First-principles data

At the HSE06-D3(BJ)//r²SCAN+rVV10 level, the reaction O-SiHMe2* + H2O → O-SiMe2(OH)* + H2 (co-reactant's ligand exchange; following O-H* + SiH2Me2 → O-SiHMe2* + H2; the grafted Si is bonded to one O of the surface) on α-cristobalite SiO2(101) with 4.9 single silanols per nm² (1.63 nm² cell) shows a vacuum-aligned lowest empty level of the slab after reaction and purge of any gaseous product of -1.21 eV.
According to HSE06-D3(BJ)//r²SCAN+rVV10, the etch step (*GeH)(*Si)2Si(OH) + HF(g) → (*GeH)(*Si)2SiF + H2O(g) (HF replacing OH) on Si0.5Ge0.5(100) surface with OH on the Si atom and H on the Ge atom of every dimer, on alternating sides of the dimer row (reactant geometry at Si: r(Si–O) = 1.66, r(Si–Si) = 2.35 and 2.36, r(Si–Ge) = 2.47 Å, scissile bond 1.66 Å, A_cell = 1.22 nm²) (remark: its k-points omit Γ, so the gap may be too wide; one random arrangement of the alloy) has a lowest unoccupied eigenvalue of the reacted slab, referenced to the vacuum level, with no gas-phase products present of -3.29 eV.